{"compound": "GaAl3PAs3", "space_group": "P3m1", "system": "neutral interstitial Cu, pure-element reservoirs, 32-atom supercell", "method": "r2SCAN+D4", "formation energy [eV]": 2.1}
{"compound": "CsH4AlO2F4", "space_group": "C2/c", "system": "neutral F vacancy defect (site 1 of 2), supercell of 24 atoms", "method": "r2SCAN meta-GGA", "net spin moment of the cell [μB]": 1, "largest spin moment on one atom [μB]": 0.045}
{"compound": "Ta3W3Mo2", "space_group": "Amm2", "system": "neutral Ta vacancy defect (next to 2 Mo, 2 Ta and 4 W), supercell of 32 atoms", "method": "r2SCAN meta-GGA", "density of states within about 0.4 eV of the Fermi level [states/eV per atom]": 0.622}
{"compound": "HfGeSi2O8", "space_group": "Cmm2", "method": "SevenNet-0 (machine-learned potential)", "lowest optical phonon at the zone centre (negative if imaginary) [cm⁻¹]": 102.9}